Computed values

| Compound | Case | Functional | Remark | Result |
|---|---|---|---|---|
| low-density amorphous structure of InGaZnO4 at 4.75 grams per cubic centimetre | Ga atom (neighbours O at 1.84, 1.87 and 1.92 Å; H at 1.60 Å; nearest metal Ga at 3.07 Å; 1.6 Å from the defect) at interstitial H (charge -1; as H on metal; nearest metals Ga at 1.6 Å, Zn at 2.1 Å, Ga at 3.2 Å, Zn at 3.4 Å and In at 3.7 Å) | HSE06 on r2SCAN geometries | such values missed their lab check; a learned potential made the glass; usually not the lowest form at this charge | ⁷¹Ga C_Q 15.1 MHz; ηQ 0.74 |
| amorphous SiO2 with 4.1 OH/nm² | reaction O-SiH(NMe2)2* → O-SiH(NMeCH2)* + HNMe2 (hydrogen transfer between ligands; following O-H* + SiH(NMe2)3 → O-SiH(NMe2)2* + HNMe2; the grafted Si is bonded to one O of the surface), 1.45 nm² cell | HSE06-D3(BJ)//r2SCAN+rVV10 | not checked against measurements; one patch of a glass that a learned potential made | reaction energy to the separated products at the best site found 2.68 eV |